[r²SCAN] tetragonal TlS in I4/mcm: lattice constant a = 7.874 angstrom, c lattice constant = 6.898 angstrom, ρ = 7.343 g/cc, average distance from each atom to its closest neighbor = 2.778 angstrom, minimum atomic pair distance r_min = 2.574 angstrom; vs experiment: a = 7.77, c = 6.79 Å (TlSe type, normal conditions), density = 7.62 g/cm³ (tetragonal)
[r²SCAN] ZrNbTi6Si8 in P2/m, #10: lattice constant a = 7.289 angstrom, unit-cell parameter b = 4.316 angstrom, c lattice constant = 8.460 angstrom
[r²SCAN] Pt5In2 in Cccm, #66: lattice constant a = 6.850 angstrom, unit-cell parameter b = 12.26 angstrom, c lattice constant = 5.693 angstrom, ρ = 16.74 g/cc, average distance from each atom to its closest neighbor = 2.747 angstrom, minimum atomic pair distance r_min = 2.723 angstrom
[r²SCAN] Ba2LaTaO6 in R-3, #148, Cs_Ba, x_Cs = 7.14%: lattice constant a = 6.156 angstrom, c lattice constant = 14.88 angstrom, average nearest-neighbor distance at the 3-coordinate dopant site = 3.039 angstrom, relative change in mean atomic volume = 0.517 %
[r²SCAN] Ca2Cu3ZnGe4 in P-4m2: lattice constant a = 4.110 angstrom, c lattice constant = 10.42 angstrom
[r²SCAN] MgIrP in Pnma, #62, Zn_Mg, 1 in every 8 substituted: lattice constant a = 6.378 angstrom, unit-cell parameter b = 3.854 angstrom, c lattice constant = 7.214 angstrom, average nearest-neighbor distance at the 13-coordinate dopant site = 2.883 angstrom, relative change in mean atomic volume = -0.190 %
[r²SCAN] ordered SrMg0.5Zn0.5 in P4/mmm, #123: lattice constant a = 3.938 angstrom, c lattice constant = 8.496 angstrom
[PBEsol] Fe9PtPdNi in Pm, #6: lattice constant a = 5.124 angstrom, unit-cell parameter b = 3.642 angstrom, c lattice constant = 8.095 angstrom
[r²SCAN] Al4Hf2NbC6 in R-3m, #166, W_Hf, 1 in every 8 substituted: lattice constant a = 3.283 angstrom, c lattice constant = 48.38 angstrom, average nearest-neighbor distance at the 6-coordinate dopant site = 2.284 angstrom, relative change in mean atomic volume = -0.760 %
[r²SCAN+rVV10] Mo2S2SeTe in R3m, #160, P_S (site 2 of 2), x_P = 12.5%: lattice constant a = 3.310 angstrom, c lattice constant = 38.37 angstrom, average nearest-neighbor distance at the 3-coordinate dopant site = 2.393 angstrom, relative change in mean atomic volume = -0.636 %
[r²SCAN] Ni6Cu7Al in Amm2, #38, Zn_Ni (site 1 of 6), x_Zn = 16.7%: lattice constant a = 4.111 angstrom, unit-cell parameter b = 2.567 angstrom, c lattice constant = 30.21 angstrom, average nearest-neighbor distance at the 12-coordinate dopant site = 2.577 angstrom, relative change in mean atomic volume = 2.273 %
[r²SCAN] Sc3ZnGa2 in P4/mmm, #123, Si_Ga, 1 in every 8 substituted: lattice constant a = 3.314 angstrom, c lattice constant = 10.08 angstrom, average nearest-neighbor distance at the 8-coordinate dopant site = 2.870 angstrom, relative change in mean atomic volume = -0.542 %